Simulation summary

Within PBE, ordered Sn0.2Si0.8C in R3m, rhombohedral is found to have a calculated smallest direct gap of 2.487 eV.